Calculated properties

With DFT (r2SCAN), we obtain for Cu2SiSe2S [Cmc21] an elastic tensor component C44 of 27.0 GPa, an elastic tensor component C55 of 30.2 GPa and an elastic tensor component C66 of 33.2 GPa.
Calculations on AgTe2Se3 [I4/mmm] with r²SCAN+rVV10 yield a silver 4d density of states at the Fermi energy per eV per silver atom of 0.22, a tellurium 5s density of states at the Fermi energy per eV per tellurium atom of 0.018, a tellurium 5p density of states at the Fermi energy per eV per tellurium atom of 0.45 and a selenium 4p density of states at the Fermi energy per eV per selenium atom of 0.46.
Calculations on C18H16N2O [P-1] with r²SCAN+rVV10 yield an electron DOS mass mde of 3.4 m₀, a Nc at 300 K of 1.6e+20 cm^-3, an E_CB2 − E_CB1 of 0.22 eV, a hole effective mass mh* of 7.1 m₀, a valence-band density-of-states effective mass of 5.3 m₀ and a Nv at 300 K of 3e+20 cm^-3.
With hybrid DFT (HSE06), we obtain for Tl2Ra2Ca2Cu3O10 [Imm2] a maximum absolute local magnetic moment on Cu (atomic-sphere integration) of 0.64 μB.
Calculations on Hf5Ga3S [P63/mcm] with DFT (r2SCAN) yield an average Hf Bader charge of 1.26 e, an average Ga Bader charge of -1.59 e and an average S Bader charge of -1.53 e.
With DFT (r2SCAN), we obtain for Rb2Gd4Ag4S9 [C2/m] a first-neighbor distance r(Ag–S) of 2.51 Å, a first-neighbor distance r(Gd–S) of 2.77 Å and a first-neighbor distance r(Rb–S) of 3.30 Å.
Calculations on CaAuAl3 [I4mm] with DFT (r2SCAN) yield an average QTAIM atomic volume of Ca of 14.2 Å³, an average QTAIM atomic volume of Au of 36.9 Å³ and an average QTAIM atomic volume of Al of 16.5 Å³.
With DFT (r2SCAN), we obtain for LaY2Pt [Cmcm] an average La Bader charge of 0.66 e, an average Y Bader charge of 1.03 e and an average Pt Bader charge of -2.72 e.
With DFT (r2SCAN), we obtain for Li2Nb(PO4)2 [Pnnm] a ΔE to next VB (same spin) of 0.00 eV.
Calculations on Se2S [P1] with r²SCAN+rVV10 yield an elastic tensor component C24 of -1.4 GPa, an elastic tensor component C25 of -5.2 GPa, an elastic tensor component C26 of -0.3 GPa, an elastic tensor component C34 of -0.4 GPa, an elastic tensor component C35 of -0.5 GPa and an elastic tensor component C36 of -0.8 GPa.
Calculations on Nb6Zn6N [Fd-3m] with DFT (r2SCAN) yield a volume-normalised absorption cross-section of a small spherical particle in water over 400–700 nm of 11 μm²/μm³ and a volume-normalised absorption cross-section of a small spherical particle in water over 700–1350 nm of 3.8 μm²/μm³.
With DFT (r2SCAN), we obtain for Sc4PSe3 [I4/mmm] an average QTAIM atomic volume of Sc of 11.2 Å³, an average QTAIM atomic volume of P of 28.6 Å³ and an average QTAIM atomic volume of Se of 28.8 Å³.